Simulation summary

Crystal & Case & Method & Remark & Result \\
\hline
MoO2Cl2 adsorbed on Si-terminated Mo3Si(110) precovered with 17.7 Mo per nm² & 1.35 nm² cell & rev-vdW-DF2 & an adsorbed state may be short-lived; it may split as it lands & sum of net atomic Bader charges over the adsorbate -2.19 e; adsorption-induced work function shift Δφ 0.65 eV; highest adsorbate normal-mode frequency (harmonic approximation) 634 1/cm \\
atomic H adsorbed on Ni/Si-terminated NiSi(111) precovered with 1.9 Me-amd per nm² & 1.54 nm² cell, Me-amd: N,N'-dimethylacetamidinate & rev-vdW-DF2 & the search may have missed a lower arrangement of the layer & sum of net atomic Bader charges over the adsorbate -0.65 e; adsorption-induced work function shift Δφ 0.00 eV; highest adsorbate normal-mode frequency (harmonic approximation) 1990 1/cm \\
Ir(CH$_{2}$CH)(acac) surface species on the (100) facet of Ir & acac: acetylacetonate & rev-vdW-DF2 & - & sum of net atomic Bader charges over the adsorbate -0.64 e; work-function difference between the surface with and without the adsorbate, one adsorbate per 1.86 nm² -0.79 eV; highest adsorbate normal-mode frequency (harmonic approximation) 3073 1/cm \\
NH$_{2}$ on Rh(111) with 9.9 preadsorbed CO per nm² & simulation cell of 1.01 nm² in the surface plane & rev-vdW-DF2 & - & sum of net atomic Bader charges over the adsorbate -0.12 e; adsorption-induced work function shift Δφ -0.38 eV; highest adsorbate normal-mode frequency (harmonic approximation) 3387 1/cm \\
NiO(iPr-dad) adsorbed on Ni(111) & iPr-dad: 1,4-diisopropyl-1,4-diazabutadiene & rev-vdW-DF2 & - & sum of net atomic Bader charges over the adsorbate -0.73 e; work-function difference between the surface with and without the adsorbate, one adsorbate per 1.32 nm² -1.17 eV; highest adsorbate normal-mode frequency (harmonic approximation) 3050 1/cm \\
MeOH adsorbed on bare zinc-blende ZnS(110) & coverage 0.82 per nm², intact & r²SCAN+rVV10 & - & adsorbate charge state from Bader charge analysis (net charge, electron gain negative) 0.02 e; vacuum level shift upon adsorption -0.53 eV \\
CH$_{4}$ adsorbed on GaN(0001), F-terminated at θ = 3/4 with respect to top Ga & not dissociated, surface concentration 0.95E14 cm-2 & r²SCAN+rVV10 & the slab has an unscreened polarization field; a bond of the surface opens & adsorbate charge state from Bader charge analysis (net charge, electron gain negative) 0.12 e; vacuum level shift upon adsorption -0.12 eV \\
(CH3)3CNH2 adsorbed on Ru(0001) precovered with 7.9 CO per nm² & 1.02 nm² cell & rev-vdW-DF2 & - & sum of net atomic Bader charges over the adsorbate 0.30 e; adsorption-induced work function shift Δφ -0.78 eV; highest adsorbate normal-mode frequency (harmonic approximation) 3305 1/cm \\
Al(CH$_{3}$)$_{2}$ on Al/Sc-terminated Al$_{3}$Sc(111) with preadsorbed acac (2.5 nm⁻²) & 2.03 nm² cell, acac: acetylacetonate & rev-vdW-DF2 & - & sum of net atomic Bader charges over the adsorbate 0.79 e; adsorption-induced work function shift Δφ 0.18 eV; highest adsorbate normal-mode frequency (harmonic approximation) 2997 1/cm \\
ZrCp(NMe2)3 adsorbed on bare bixbyite In2O3(111) & not dissociated, surface concentration 0.56E14 cm-2 & r²SCAN+rVV10 & - & adsorbate charge state from Bader charge analysis (net charge, electron gain negative) 0.17 e; vacuum level shift upon adsorption -0.75 eV \\
Ta(NtBu)(NEt2)3 adsorbed on Si(111), with one CH3 on each top Si atom & not dissociated, surface concentration 0.65E14 cm-2 & r²SCAN+rVV10 & - & adsorbate charge state from Bader charge analysis (net charge, electron gain negative) -0.01 e; vacuum level shift upon adsorption -0.09 eV \\
HCl adsorbed on the Si-terminated TaSi$_{2}$(10$\bar{1}$2) surface precovered with 5.9 Si atoms/nm² & simulation cell of 1.53 nm² in the surface plane & rev-vdW-DF2 & the search may have missed a lower arrangement of the layer & sum of net atomic Bader charges over the adsorbate -0.07 e; adsorption-induced work function shift Δφ 0.15 eV; highest adsorbate normal-mode frequency (harmonic approximation) 2567 1/cm \\
AlH(CH$_{3}$)$_{2}$ adsorbed on Al-terminated RuAl(100) precovered with 2.5 acac per nm² & 1.61 nm² cell, acac: acetylacetonate & rev-vdW-DF2 & - & sum of net atomic Bader charges over the adsorbate -0.36 e; adsorption-induced work function shift Δφ -0.28 eV; highest adsorbate normal-mode frequency (harmonic approximation) 3010 1/cm \\
CHCCH(ads) on HfN(100) with Hf/N termination & - & rev-vdW-DF2 & - & sum of net atomic Bader charges over the adsorbate -1.15 e; work-function difference between the surface with and without the adsorbate, one adsorbate per 1.03 nm² 0.59 eV; highest adsorbate normal-mode frequency (harmonic approximation) 3025 1/cm \\
SiHCl$_{3}$ on CH$_{2}$CHCH$_{2}$-precovered (2.9 nm⁻²) Ni-terminated δ-Ni$_{2}$Si(100), b<a<c & simulation cell of 1.05 nm² in the surface plane & rev-vdW-DF2 & the layer rearranges into a higher form than its reference, and a lower one may exist; a pose with a barely broken bond is lower; an adsorbed state may be short-lived & sum of net atomic Bader charges over the adsorbate -0.28 e; adsorption-induced work function shift Δφ 0.53 eV; highest adsorbate normal-mode frequency (harmonic approximation) 1841 1/cm \\
Cu(cyclo[CH2CH2CHCHCH2CHCHCH]) adsorbed on Al/Cu-terminated θ-CuAl2(101) & - & rev-vdW-DF2 & - & sum of net atomic Bader charges over the adsorbate -1.29 e; work-function difference between the surface with and without the adsorbate, one adsorbate per 1.41 nm² -0.48 eV; highest adsorbate normal-mode frequency (harmonic approximation) 3055 1/cm \\
CHCHC on the Al/Cu-terminated η2-CuAl(001) surface, with a the longest and b the shortest cell axis & - & rev-vdW-DF2 & - & sum of net atomic Bader charges over the adsorbate -2.21 e; work-function difference between the surface with and without the adsorbate, one adsorbate per 1.23 nm² 0.15 eV; highest adsorbate normal-mode frequency (harmonic approximation) 3031 1/cm \\
atomic H adsorbed on Si-terminated tetragonal MoSi2(112) precovered with 4.0 PF3 per nm² & 1.24 nm² cell & rev-vdW-DF2 & the surface itself rearranges; the layer rearranges into a lower form than its reference; an adsorbed state may be short-lived; the layer has a lower arrangement that the search missed; the search may have missed a lower arrangement of the layer & sum of net atomic Bader charges over the adsorbate -0.61 e; adsorption-induced work function shift Δφ 0.08 eV; highest adsorbate normal-mode frequency (harmonic approximation) 2013 1/cm \\
CO adsorbed on Al/Ni-terminated NiAl(110) precovered with 4.3 Al(CH3) per nm² & 0.94 nm² cell & rev-vdW-DF2 & - & sum of net atomic Bader charges over the adsorbate -0.31 e; adsorption-induced work function shift Δφ 0.09 eV; highest adsorbate normal-mode frequency (harmonic approximation) 1940 1/cm \\
CH$_{2}$ on Mo(110) with 3.6 preadsorbed PF$_{3}$ per nm² & simulation cell of 1.12 nm² in the surface plane & rev-vdW-DF2 & - & sum of net atomic Bader charges over the adsorbate -0.72 e; adsorption-induced work function shift Δφ 0.10 eV; highest adsorbate normal-mode frequency (harmonic approximation) 2942 1/cm \\
HCl adsorbed on Si-terminated CoSi2(111) precovered with 10.8 H per nm² & 1.12 nm² cell & rev-vdW-DF2 & - & sum of net atomic Bader charges over the adsorbate -0.04 e; adsorption-induced work function shift Δφ 0.25 eV; highest adsorbate normal-mode frequency (harmonic approximation) 2533 1/cm \\
SiH3Cl adsorbed on Si-terminated NiSi2(111) precovered with 15.6 Ni per nm² & 1.15 nm² cell & rev-vdW-DF2 & - & sum of net atomic Bader charges over the adsorbate -0.10 e; adsorption-induced work function shift Δφ 0.01 eV; highest adsorbate normal-mode frequency (harmonic approximation) 2134 1/cm \\
SiH$_{2}$Cl on Si-terminated NbSi$_{2}$(10$\bar{1}$2) with 9.1 Cl atoms per nm² preadsorbed & simulation cell of 1.53 nm² in the surface plane & rev-vdW-DF2 & the surface itself rearranges; the layer rearranges into a higher form than its reference, and a lower one may exist; an adsorbed state may be short-lived; the layer has a lower arrangement that the search missed; the search may have missed a lower arrangement of the layer; may include a further rebuilding of the surface & sum of net atomic Bader charges over the adsorbate 0.04 e; adsorption-induced work function shift Δφ 0.08 eV; highest adsorbate normal-mode frequency (harmonic approximation) 2191 1/cm \\
WF$_{6}$/ZrN(100), clean surface & not dissociated, surface concentration 0.73E14 cm-2 & r²SCAN+rVV10 & - & adsorbate charge state from Bader charge analysis (net charge, electron gain negative) -1.82 e; ΔWF on adsorption 1.89 eV \\